Simulation summary

Crystal & System & Method & Remark & Segregation energy from the same defect in bulk NiAl (negative if bound) [eV] \\
\hline
diffusion of the pair of substitutional S and a vacancy on Ni sites along the Σ3 (111)[1-10] symmetric tilt grain boundary in CsCl-type NiAl & - & DFT-PBEsol & not checked against measurements & -1.64 \\
diffusion of the Al vacancy along the coincidence interface of NiAl(110) with Ta-terminated WC-type TaN(0001) & matched at 13:20 surface cells, rotated by 16.1°, TaN strained by 1.5% and -0.6% & RPBE & the same calculation in r2SCAN missed its lab check; an idealized interface; may depend on the cell's width & -1.15 \\
diffusion of the Al self-interstitial along the coincidence interface of NiAl(110) with two sheets of graphene & cell matching 9:20, misorientation 30°, strain on graphene 0.8%/-1.2% & rev-vdW-DF2 & the same calculation in r2SCAN missed its lab check; an idealized interface; the defect's lowest form includes an antisite, and might come apart & -4.32 \\
diffusion of the Al vacancy along the metastable form of the coincidence interface of NiAl(110) with N-terminated wurtzite AlN(000-1) & periodic interface cell with 8:11 surface cells, 12.4° between the lattices, AlN strain 3.7% × -2.7% & DFT (r2SCAN) & this method missed its lab check; an idealized interface; the clean interface may be only metastable & -1.55 \\